Computed values

## Ir8Ni2V in C2/m
DFT-r2SCAN results
magnetization M: 0.0 μB/atom

## BaPdAgAu in R3m
DFT-r2SCAN results
real part of the dielectric function at 633 nm: -1.1
absorptive part ε2 of the complex permittivity for 633 nm light: 7.5

## CaSbTi in P4/nmm
DFT-r2SCAN results
unsigned on-site spin magnetic moment (Ti, w/ SOC): 1.11 μB

## HfO4Ti in P-1
DFT-r2SCAN results
hole mass 16° off the c-axis: 1.5 mₑ
mh* (10° from a*): 2.9 mₑ
effective hole mass at 14 degrees from the direction perpendicular to the a–c plane: 4.1 mₑ